First-principles data

Crystal & Case & Method & Mean Bader charge on the bonded Al neighbors before the kick [e] & Mean Bader charge on the bonded F neighbors before the kick [e] & Mean Bader charge on the bonded O neighbors before the kick [e] \\
\hline
α-Al₂O₃(0001), initially bare, with O replaced by 2 F at 10.2 per nm² & recoil ejection of AlF from the surface, outward-normal kick to the whole AlF group incl. shared ligands, 1 Al-O, 3 Al-F and 1 F-Al bonds to the surface, Al 2.74 Å below the highest atom, 1.37 nm² cell, 0 K & r²SCAN & 2.54 & -0.86 & -1.63 \\